Simulation summary

Task: estimate the BEEF-vdW result for CaO6SZr (P312).
Answer: computed band gap Eg 2.37 eV